Simulation summary

Formula  Symmetry  System  Method  Density of electronic states g(E) within roughly 0.2 eV on either side of the Fermi level [states/eV per atom]
Pt3Au  C2/c  (001) surface, 6.9 Å film  PBEsol  1.567
NaLiGaH2  No. 107  (110) slab, slab thickness = 6.4 Å  PBE  0.079